First-principles data

Compound & Theory & Remark & Thermochemical threshold energy at 0 K [eV] \\
\hline
gas-phase EI fragmentation pathway TiF$_2$(OH) + e⁻ → TiF(OH) + F⁺ + 2e⁻ & PBE0-D3(BJ)//ωB97X-D3(BJ) & not checked against measurements & 23.66 \\
gas-phase dissociative electron attachment e⁻ + SnMe2(iPr) → SnMe(iPr) + CH3⁻ & ωB97M-V//ωB97X-D3(BJ) & not checked against measurements & 1.69 \\
the gas-phase dissociative electron attachment e⁻ + P(NH2) → P + NH2⁻ & CCSD(T)//ωB97X-D3(BJ) & not checked against measurements; a ground state's spin is unsure & 2.27 \\
gas-phase dissociative ionization e⁻ + As(OMe)2 → As(OMe)⁺ + OCH3 + 2 e⁻ & CCSD(T)//ωB97X-D3(BJ) & not checked against measurements & 11.05 \\
electron-impact fragmentation of WClBr3 gas into the cation WBr3⁺ and the atomic anion Cl⁻ & r2SCAN-D4//ωB97X-D3(BJ) & not checked against measurements; a ground state's spin is unsure & 8.30 \\
gas-phase EI fragmentation pathway SnH$_2$Cl$_2$ + e⁻ → SnHCl$_2$ + H⁺ + 2e⁻ & r2SCAN-D4//ωB97X-D3(BJ) & not checked against measurements & 16.49 \\
the gas-phase dissociative ionization e⁻ + SiH3(OtBu) → SiH3⁺ + OtBu + 2 e⁻ & B2GP-PLYP-D3(BJ)//ωB97X-D3(BJ) & not checked against measurements & 12.78 \\
process e⁻ + Sn(OAc) → Sn⁻ + OAc (DEA, gas phase) & ωB97M-V//ωB97X-D3(BJ) & not checked against measurements & 2.99 \\
gas-phase dissociative electron attachment e⁻ + ZrCl3(OEt) → ZrCl2(OEt) + Cl⁻ & B2GP-PLYP-D3(BJ)//ωB97X-D3(BJ) & not checked against measurements & 1.54 \\
gas-phase ion-pair formation e⁻ + SiPhF2 → SiPhF⁺ + F⁻ + e⁻ & r2SCAN-D4//ωB97X-D3(BJ) & not checked against measurements & 10.08 \\
gas-phase dissociative ionization e⁻ + SiH2(SMe2) → SiH2⁺ + Me2S + 2 e⁻ & PBE0-D3(BJ)//ωB97X-D3(BJ) & not checked against measurements & 10.25 \\
gas-phase dissociative electron attachment e⁻ + InF3(NHMe2) → InF2(NHMe2) + F⁻ & ωB97M-V//ωB97X-D3(BJ) & not checked against measurements & 1.50 \\
dissociative electron attachment to gas-phase GeH(OH)$_3$ yielding Ge(OH)$_3$⁻ + H & B2GP-PLYP-D3(BJ)//ωB97X-D3(BJ) & not checked against measurements & 1.00 \\
the gas-phase ion-pair formation e⁻ + WCl5(SH) → WCl4(SH)⁺ (rearranged) + Cl⁻ + e⁻ & r2SCAN-D4//ωB97X-D3(BJ) & not checked against measurements & 6.53 \\
gas-phase ion-pair formation e⁻ + GaMe2Br → GaMe2⁺ + Br⁻ + e⁻ & r2SCAN-D4//ωB97X-D3(BJ) & not checked against measurements & 6.81 \\
gas-phase dissociative ionization e⁻ + AlCl3(NHMe2) → AlCl2(NHMe2) + Cl⁺ + 2 e⁻ & PBE0-D3(BJ)//ωB97X-D3(BJ) & not checked against measurements & 18.23 \\